First-principles data

Q: What does transition-state theory on ωB97M-V//r2SCAN+rVV10 give for the reaction O-H* + Ru(dmpd)2 → O-Ru(dmpd)* + Hdmpd (Ru(dmpd)2 = bis(2,4-dimethylpentadienyl)ruthenium) at a full inhibitor layer of bis(dimethylamino)dimethylsilane (bound by SiMe2(NMe2)2 + H* → SiC4H12N* + C2H7N; 2.1 per nm²) on a-SiO₂ with a surface OH coverage of 4.1 per nm² (1.45 nm² periodic slab, gas held at 10 Pa) (remark: not checked against measurements; from a constrained structure, not a true saddle; one patch of a glass that a learned potential made; the separated products may be too high; the slab has a lower form; with estimated vibrations)?
A: The log10 of the net rate per site in s⁻¹ at 150 °C, ignoring competing reactions is -12.4, the log10 of the net rate per site in s⁻¹ at 250 °C, ignoring competing reactions is -10.3 and the log10 of the net rate per site in s⁻¹ at 350 °C, ignoring competing reactions is -8.9.

Q: What does PBE0-D3(BJ)/SMD//B3LYP-D4 give for the aqueous cleavage of the Si-N bond of Si(NH2)3-NH2 (a cluster model of silicon nitride) by two HF (3 further explicit waters, etchant at 1 mol/L, its parts already together, associative path) (remark: this method missed its lab check; the change with temperature is unreliable; ωB97M-V's Si-N barriers are far below those from measured etch rates)?
A: The log10 of the Eyring rate constant per bond (s⁻¹) at 80 °C and 1 M preassociated etchant is 6.8.

Q: What does rev-vdW-DF2 give for the fcc Rh(111) / one sheet of h-BN / fcc Rh(111) junction (listed from the bottom up, matched at 13:16:13 surface cells, strained by up to 1.8%, each crystal's close-packed rows turned from the last one's by 14° then 14°, the two leads aligned, taking the sheet's zigzag rows) (remark: the same calculation in r2SCAN missed its lab check; an idealized interface; a layer is distorted or partly rebuilt)?
A: The work of adhesion (between the h-BN and the upper Rh) is 0.74 J/m².

Q: What does HSE give for Nb₅Ni₄P₄ in I4/m, #87 (at the r2SCAN equilibrium geometry)?
A: The ballistic conductance per unit area across the (001) plane is 0.342 ×10¹⁵ S/m², the ballistic conductance per unit area across the (100) plane is 0.269 ×10¹⁵ S/m², the ballistic conductance per unit area across the (110) plane is 0.276 ×10¹⁵ S/m², the ballistic conductance per unit area across the (101) plane is 0.334 ×10¹⁵ S/m² and the ballistic conductance per unit area across the (111) plane is 0.326 ×10¹⁵ S/m².

Q: What does a collision-limit estimate on PBE0-D3(BJ) give for the gas-phase reaction Sn(iPr)4 → Sn(iPr)3 + iPr (remark: not checked against measurements)?
A: The upper bound on log10(k∞/s⁻¹) at 200 °C is -5.9, the upper bound on log10(k∞/s⁻¹) at 300 °C is -1.3 and the upper bound on log10(k∞/s⁻¹) at 400 °C is 2.0.

Q: What does rev-vdW-DF2 give for Ta(CH₂)(CH₃)₂Cl₂ adsorbed on the nitrogen-terminated (101̄1) face of epsilon-phase TaN?
A: The minimum adsorbate–surface Ta–N distance is 1.98 Å, the shortest Ta(adsorbate)–Ta(surface) bond length is 3.13 Å, the minimum adsorbate–surface C–Ta distance is 2.33 Å, the minimum adsorbate–surface Cl–Ta distance is 2.50 Å, the longest Ta–C bond in the adsorbed species is 2.19 Å and the longest Ta–Cl bond in the adsorbed species is 2.72 Å.

Task: estimate the HSE06 on r2SCAN geometries result for a Ga atom (neighbours O at 1.83, 1.85, 1.85 and 1.86 Å; nearest metal Zn at 3.13 Å; 3.06 Å from the defect) at interstitial H (charge 0; as H on metal; nearest metals Zn at 1.7 Å, In at 2.1 Å, Ga at 2.7 Å, Zn at 2.8 Å and Ga at 3.0 Å) in amorphous InGaZnO₄ quenched at 270 K/ps (remark: a learned potential made the glass; the structure isn't a minimum in HSE06; this form is never the stable one in HSE06).
Answer: local s spin magnetization inside the PAW sphere -0.001 electrons, p-orbital spin population in the atom's PAW sphere -0.003 electrons and local d spin magnetization in the PAW sphere 0.001 electrons

Task: estimate the transition-state theory on r2SCAN+rVV10 result for the reaction MoCl5 → MoCl4* + Cl* at a full inhibitor layer of pentanenitrile (bound by BuCN → C5H8N* + ½ H2; 2.6 per nm²) on bare molybdenum(110) (1.54 nm² periodic slab, gas held at 10 Pa) (remark: not checked against measurements; other bonds change too; the product can fall back, so it assumes a further step that takes 1 s; with estimated vibrations).
Answer: log10 of the net rate per site in s⁻¹ at 250 °C, ignoring competing reactions 4.1, log10 of the net rate per site in s⁻¹ at 400 °C, ignoring competing reactions 3.3 and log10 of the net rate per site in s⁻¹ at 550 °C, ignoring competing reactions 0.2

Task: estimate the r2SCAN+rVV10 result for the band of the Si-H stretch of SiH bonded to Si (one mode per cell) at the reacting site after the step SiH3* → SiH* + H2(g) (at two bonded surface atoms (Si-SiH3 and Si-H)) on Si(110) with adsorbed H covering the rest of the surface (A_cell = 1.3 nm²) (remark: the product may have lower forms).
Answer: harmonic frequency 2021 cm-1, anharmonic frequency (Morse estimate) 1942 cm-1 and harmonic vibrational frequency upon H-to-D isotopic substitution 1453 cm-1

Q: What does HSE06-D3(BJ)//r2SCAN+rVV10 with a CCSD(T) cluster correction give for the etch step (*N)2(*NH)SiF + CHF3(g) → (*N)2SiF2···*NH(CHF2) (CHF3 adding across the Si-N back bond (to *NH)) on β-Si3N4(0001) with 6.0 F and 6.0 NH per nm² (1.50 nm² cell) (remark: not checked against measurements)?
A: The E_ads of the reactant (negative if bound) is -0.23 eV and the product energy relative to the separated reactants is 3.03 eV.

Task: estimate the optB88-vdW//r2SCAN+rVV10 result for the reaction Hf(NMe2)4 → Hf(NMe2)3* + NMe2* (Hf(NMe2)4 = tetrakis(dimethylamido)hafnium) at a full inhibitor layer of N,N-dimethylaniline (bound by PhNMe2 → C8H10N* + ½ H2; 1.9 per nm²) on bare ruthenium(0001) (slab cell with a surface area of 1.57 nm²) (remark: not checked against measurements; from a constrained structure, not a true saddle; the inhibitors move aside, over an unknown barrier).
Answer: ΔETS (vs. separated reactants) 1.40 eV, activation energy from the adsorbed state 2.46 eV and ΔE‡ shift of the TS level by the inhibitor (inhibited − uninhibited, best site on each) 3.96 eV

Task: estimate the harmonic transition-state theory on RPBE//rev-vdW-DF2 result for the reaction Al(N(CH3)2)(CH3)* → Al(CH3)* + N(CH3)2* on Al-terminated Al3Ta(110).
Answer: log10 of the forward rate constant in s⁻¹ at 200 °C 4.0, log10 of the forward rate constant in s⁻¹ at 300 °C 5.6, log10 of the forward rate constant in s⁻¹ at 400 °C 6.8 and base-10 logarithm of the per-site reverse rate constant in s⁻¹ at 300 °C and unit coverages 8.7

Q: What does transition-state theory on ωB97M-V//r2SCAN+rVV10 give for the reaction Ru(tmm)(CO)3 → Ru(tmm)(CO)2* + CO (Ru(tmm)(CO)3 = tricarbonyl(trimethylenemethane)ruthenium) at a full inhibitor layer of acetylacetone (enol) (bound by Hacac + OH* → C5H7O2* + H2O; 3.6 per nm²), less one molecule per cell, on a-Al₂O₃ with a surface OH coverage of 7.2 per nm² (1.11 nm² periodic slab, gas held at 10 Pa) (remark: not checked against measurements; an unconfirmed saddle; one patch of a glass that a learned potential made; the slab has a lower form; with estimated vibrations)?
A: The lg(k/s⁻¹) for the reaction starting from the adsorbed state, 250 °C is -4.8.

Task: estimate the r2SCAN+rVV10 result for an M-phase (P21/c) HfO₂ (1̄01) film with 8 layers of metal ions and vacuum on both sides (uncovered surfaces) (remark: not checked against measurements).
Answer: surface stress component parallel to the 5.18 Å lattice vector (positive = tensile) -2.18 N/m, surface stress perpendicular to the 5.18 Å cell edge (tensile positive) 5.47 N/m and shear surface stress abs(f12) (axis 1 along the 5.18 Å lattice vector) 0.01 N/m

Q: What does PW6B95-D3(BJ)//ωB97X-D3(BJ) give for the gas-phase oxidative addition Pt(CH3)2(cod) + CH3OH → PtH(CH3O)(CH3)2(cod) (cod: 1,5-cyclooctadiene) (remark: the same calculation in ωB97M-V missed its lab check on activation energies; part of the path wasn't followed, so the barrier may be higher)?
A: The activation enthalpy at 298 K relative to the separated reactants on the singlet surface is 187.7 kJ/mol.

Task: estimate the r²SCAN result for a Ga atom (bonded to 4 O at 1.82 to 1.93 Å) in a-In–Ga–Zn–O with cation ratio In:Ga:Zn = 2:2:1 (defect-free, melt-quenched sample 2) (remark: such values missed their lab check; a learned potential made the glass).
Answer: C_Q(⁷¹Ga) -17.3 MHz and quadrupolar asymmetry 0.45